Formula & Symmetry & Method & Remark & Result \\
\hline
PdSnS & P2$_1$3, no. 198 & r²SCAN & - & electronic contribution to the dielectric constant 27.9; ε$_0$ − ε$_∞$ 11.0; index of refraction 5.28; optical birefringence 0.000; below-gap reflectance 0.464; electronic polarisability 12.6 Å³ per formula unit \\
Ba$_3$HfS$_5$ & I4/mcm, no. 140 & r²SCAN and r²SCAN+rVV10 & has imaginary modes & electronic contribution to the dielectric constant 5.15; index of refraction 2.27; optical birefringence 0.033; below-gap reflectance 0.151; electronic polarisability 35.4 Å³ per formula unit; frequency of the highest polar LO mode 429 cm^-1 \\
AuSO4 & Pbca & r²SCAN and r²SCAN+rVV10 & - & electronic contribution to the dielectric constant 3.90; ε$_0$ − ε$_∞$ 2.01; index of refraction 1.97; optical birefringence 0.353; below-gap reflectance 0.107; electronic polarisability 10.1 Å³ per formula unit \\
Sr$_2$SnO$_4$ & Cmce, no. 64 & HSE06 & - & electronic contribution to the dielectric constant 3.49; index of refraction 1.87; optical birefringence 0.018; below-gap reflectance 0.092; electronic polarisability 11.3 Å³ per formula unit \\
CsLaZnTe$_3$ & Cmcm, no. 63 & HSE06 & - & electronic contribution to the dielectric constant 5.70; index of refraction 2.39; optical birefringence 0.363; below-gap reflectance 0.168; electronic polarisability 33.4 Å³ per formula unit \\
Sr2P7I & P213 & r²SCAN and r²SCAN+rVV10 & - & electronic contribution to the dielectric constant 6.51; ε$_0$ − ε$_∞$ 5.45; index of refraction 2.55; optical birefringence 0.000; below-gap reflectance 0.191; electronic polarisability 38.1 Å³ per formula unit \\
Ba2FeSbS5 & Pnma & r²SCAN+rVV10 and PBEsol+U & - & electronic contribution to the dielectric constant 7.33; ε$_0$ − ε$_∞$ 6.13; index of refraction 2.71; optical birefringence 0.029; below-gap reflectance 0.212; electronic polarisability 38.6 Å³ per formula unit \\
Ba$_3$(PSe$_4$)(PO$_4$) & P$\bar{1}$, no. 2 & HSE06 & - & electronic contribution to the dielectric constant 4.23; index of refraction 2.06; optical birefringence 0.106; below-gap reflectance 0.120; electronic polarisability 37.2 Å³ per formula unit \\